a-Al0.9Pr0.1O1.5–4H-SiC interface by r2SCAN with hybrid band edges (remark: a learned potential made the glass; this method failed a lab check: barrier for electrons; 4f levels left out) → electron barrier 0.885 eV
P6/mmm HfB2(10-11) on Ibam SiSe2(110) by r2SCAN+rVV10 → shortest distance across 2.03 Å, interface dipole 0.20 eV
AlN/In0.125Al0.875N interface, strained to Al0.1875Ga0.8125N (0001) by HSE06 + SOC → electron barrier from the first layer into the second -0.774 eV, calculated first layer's gap 5.183 eV, calculated second layer's gap 4.377 eV
CdS(10-10) [P63mc] with a CdCN2(01-12) [R-3m] overlayer by r2SCAN+rVV10 → work of separation 0.49 J/m², shortest distance across 2.38 Å, interface dipole -0.83 eV
δ-MoN-structured MoN(0001)/Os(0001) interface by r2SCAN+rVV10 → work of separation 3.71 J/m², work of adhesion (at most twice the metal's surface energy) 3.71 J/m², contact angle 89 degrees, spacing 1.30 Å
Cu2SiS3(010) [Cc] with a CdZnTe2(112) [P-4m2] [zincblende (110)] overlayer by r2SCAN+rVV10 → work of separation 0.28 J/m², shortest distance across 2.42 Å, interface dipole -0.27 eV
F-43m CdSe(110) on F-43m InP(110) by r2SCAN+rVV10 with HSE06 band edges → valence offset (film less substrate) -0.44 eV
ScPd3(111) [Pm-3m] with a Ta2AlC(0001) [P63/mmc] overlayer by r2SCAN+rVV10 → work of separation 4.52 J/m², shortest distance across 2.52 Å, contact potential 0.57 eV
epitaxial BaTiO3 on Ge(001), with 0 added O atoms by r2SCAN+rVV10 (remark: carriers leaked into the film; not checked against measurements) → electronic permittivity of the film along the normal 5.72
In0.5Al0.1875Ga0.3125As/Al0.125Ga0.875As0.6875Sb0.3125 interface, strained to In0.5Ga0.5As (001) by HSE06 + SOC → electron barrier from the first layer into the second 0.246 eV, hole barrier from the first layer into the second -0.378 eV, calculated first layer's gap 0.957 eV, calculated second layer's gap 0.825 eV
ThOTe(001) [P4/nmm] with a Cu3Sn(001) [Pmmn] overlayer by r2SCAN+rVV10 (remark: this method failed a lab check: work of separation) → work of separation 0.39 J/m²
PdCu3 contact on GaP(110) by r2SCAN with HSE06 band edges (remark: this method failed its lab check) → electron barrier 1.22 eV, hole barrier 1.01 eV